With DFT (r2SCAN), we obtain for a (101̄0)-oriented surface of Mn₂Rh₃Sb (space group P3̄m1) (11.3 Å thick) (remark: doubtful: it includes the strain energy of another functional's geometry) a specific surface energy of 1.8 J m⁻².
With optB88-vdW, we obtain for Lu substituting for Sc in 2H-ScCuO2 (space group P63/mmc) (12.5% Lu) a calculated largest Eg near the Fermi energy of 2.392 eV and a calculated energy of the lowest unoccupied state relative to the highest occupied state of 2.392 eV. In experiments on undoped ScCuO2 (phase not stated), the band gap is 3.5 eV.
Calculations on the (010) surface of Bi3SbTe2 (space group C2/c) (20.9 Å film) with DFT (PBEsol) yield a work function φ of 4.0 eV.
Calculations on a (110)-oriented surface of CoFePt (space group I4mm) (3.8 Å thick) with PBEsol+DMFT yield a largest long-lived d-shell local moment in the paramagnetic state of 2.812 Bohr magnetons and an instantaneous d-shell moment (maximum over sites) of 2.963 Bohr magnetons.
With PET-OMat-S+D3(BJ) (machine-learned potential), we obtain for a (110)-oriented surface of BeS₂Zn (space group I4̄2d) (3.6 Å thick) a specific surface energy of 0.7 J m⁻².
Calculations on an indium-on-aluminum substitution (In_Al) (site 1 of 3) in Al₃As₂B₃P₄ (space group Cm) (1 in every 6 substituted) with hybrid DFT (HSE06) yield a calculated largest Eg near the Fermi energy of 0.877 eV and a calculated energy of the lowest unoccupied state relative to the highest occupied state of 0.877 eV.
Calculations on InNi₃Pd₃Sn (space group Pm) with DFT (PBEsol) yield a DOS near EF (about ±0.4 eV) of 0.952 states/eV per atom and a ΔE_mix vs. P6̄m2 Ni₆InSn and P6̄m2 Pd₆InSn of 38.89 meV/atom.
Calculations on a (110) film of Sr4Mg3 (about 9 Å thick, with Al for the outermost Mg) with DFT (r2SCAN) yield a work function φ of 2.6 eV.